Computed values

the reactant complex of the gas-phase protolysis Si(CH3)3(N(CH3)2) + CH3CH2OH → Si(CH3)3(OCH2CH3) + HN(CH3)2, singlet | ωB97X-D3(BJ) | S − S(separated reactants) at 298 K and 1 bar: -160.1 J/(mol K) | Σq_Hirshfeld (atoms of reactant 1): 0.08 e
product-side complex on the gas-phase ligand-exchange pathway from InF$_3$ + Ga(CH$_3$)$_3$ to In(CH$_3$)F$_2$ + Ga(CH$_3$)$_2$F, singlet | ωB97X-D3(BJ) | S − S(separated reactants) at 298 K and 1 bar: -162.3 J/(mol K) | F···Ga separation in the additional bonding contact between the reactants: 1.97 Å | Mayer bond index of the additional F–Ga bond joining the two reactants: 0.46 | Σq_Hirshfeld (atoms of reactant 1): -0.17 e
product-side complex in the gas-phase protolytic ligand exchange PtF$_6$ + PH$_3$ → Pt(PH$_2$)F$_5$ + HF, triplet | ωB97X-D3(BJ) | S − S(separated reactants) at 298 K and 1 bar: -104.1 J/(mol K) | F···P separation in the additional bonding contact between the reactants: 4.23 Å | Mayer bond index of the additional F–P bond joining the two reactants: 0.16 | Σq_Hirshfeld (atoms of reactant 1): -0.54 e | net spin population on the first reactant fragment: 1.16
the reactant complex of the gas-phase silylation InF3 + SiHCl3 → In(SiCl3)F2 + HF, singlet | ωB97X-D3(BJ) | S − S(separated reactants) at 298 K and 1 bar: -142.4 J/(mol K) | In···Cl separation in the additional bonding contact between the reactants: 2.63 Å | Mayer bond index of the additional In–Cl bond joining the two reactants: 0.32 | Σq_Hirshfeld (atoms of reactant 1): -0.25 e
the reactant complex of the gas-phase protolysis NiCl2 + CH3CH2OH → Ni(CH3CH2O)Cl + HCl, triplet | ωB97X-D3(BJ) | S − S(separated reactants) at 298 K and 1 bar: -136.5 J/(mol K) | Σq_Hirshfeld (atoms of reactant 1): -0.23 e | net spin population on the first reactant fragment: 1.94
product-side complex on the gas-phase ligand-exchange pathway from TiH$_3$F + SiH$_4$ to TiH$_4$ + SiH$_3$F, singlet | ωB97X-D3(BJ) | S − S(separated reactants) at 298 K and 1 bar: -141.1 J/(mol K) | Ti···Si separation in the additional bonding contact between the reactants: 2.45 Å | Mayer bond index of the additional Ti–Si bond joining the two reactants: 0.62 | Ti···H separation in the additional bonding contact between the reactants: 1.95 Å | Mayer bond index of the additional Ti–H bond joining the two reactants: 0.29 | H···Si separation in the additional bonding contact between the reactants: 1.73 Å
pre-reaction complex of the gas-phase ligand exchange RhCl(PF3)2 + SiH(CH3)3 → RhH(PF3)2 + SiCl(CH3)3, spin multiplicity 1 | ωB97X-D3(BJ) | S − S(separated reactants) at 298 K and 1 bar: -170.1 J/(mol K) | Rh···Si separation in the additional bonding contact between the reactants: 2.65 Å | Mayer bond index of the additional Rh–Si bond joining the two reactants: 0.37 | Σq_Hirshfeld (atoms of reactant 1): -0.11 e
reactant complex for protolysis of Pt(acac)2 by HN(CH$_3$)$_2$ in the gas phase, releasing Hacac and leaving Pt(N(CH$_3$)$_2$)(acac), singlet; Hacac: acetylacetone (enol), acac: acetylacetonate | ωB97X-D3(BJ) | S − S(separated reactants) at 298 K and 1 bar: -154.0 J/(mol K) | Σq_Hirshfeld (atoms of reactant 1): -0.22 e
gas-phase adduct of Sc(CH$_3$O)$_2$Br with CH$_3$OH preceding protonolysis to Sc(CH$_3$O)$_3$ and HBr, singlet | ωB97X-D3(BJ) | S − S(separated reactants) at 298 K and 1 bar: -145.6 J/(mol K) | Σq_Hirshfeld (atoms of reactant 1): -0.25 e
product complex of the gas-phase ligand exchange Pt(MeCp)(CH3)3 + Al(C2H5)3 → Pt(C2H5)(MeCp)(CH3)2 + Al(C2H5)2(CH3), singlet | ωB97X-D3(BJ) | S − S(separated reactants) at 298 K and 1 bar: -218.6 J/(mol K) | Σq_Hirshfeld (atoms of reactant 1): 0.08 e
product-side complex on the gas-phase ligand-exchange pathway from WO$_2$Cl$_2$ + In(CH$_3$)$_3$ to WO$_2$(CH$_3$)Cl + In(CH$_3$)$_2$Cl, singlet | ωB97X-D3(BJ) | S − S(separated reactants) at 298 K and 1 bar: -185.6 J/(mol K) | O···In separation in the additional bonding contact between the reactants: 2.24 Å | Mayer bond index of the additional O–In bond joining the two reactants: 0.29 | Σq_Hirshfeld (atoms of reactant 1): -0.25 e
reactant complex of the gas-phase abstraction NbH3Cp2 + CH3 → NbH2Cp2 + CH4, doublet | ωB97X-D3(BJ) | S − S(separated reactants) at 298 K and 1 bar: -91.5 J/(mol K) | Σq_Hirshfeld (atoms of reactant 1): -0.01 e | net spin population on the first reactant fragment: 0.03